Computed values

Compound	Symmetry	Case	Method	(+1/0) level relative to the valence band maximum [eV]	(+1/0) level's depth below the conduction band minimum [eV]
monoclinic IGZO	P2/m	zinc-on-indium antisite defect, cation-ordered model, 6-fold O-coordinated In site, mean neighbour distance 2.19 Å, spin moment 2 μB at charge +1 and 1 μB at charge 0	DD-r²SCAN	0.68	3.40